Simulation summary

gaseous FeCl(CO)3, name: tricarbonylchloroiron
functional: G0W0@ωB97X-D3(BJ)//ωB97X-D3(BJ)
remark: not checked against measurements; a ground state's spin is unsure
binding energy of the occupied level numbered 19 from the HOMO, degenerate sets counted once: 19.7 eV
binding energy of the occupied level numbered 20 from the HOMO, degenerate sets counted once: 20.1 eV
binding energy of the occupied level numbered 21 from the HOMO, degenerate sets counted once: 23.4 eV
binding energy of the occupied level numbered 22 from the HOMO, degenerate sets counted once: 35.8 eV

near-interface Ge vacancy, SiO2 on relaxed (001) Si0.25Ge0.75, 9.0 Å into the Si0.25Ge0.75 from interface 2, at a site bonded to 3 Ge + 1 Si
functional: HSE
remark: one site in one model
net magnetic moment (spin only) in charge state -1: 1 μ_B
smallest Si-Ge spacing across the vacancy for defect charge -1: 2.89 Å
Hirshfeld spin population of the most spin-polarized atom, Ge, charge state -1: 0.37 μ_B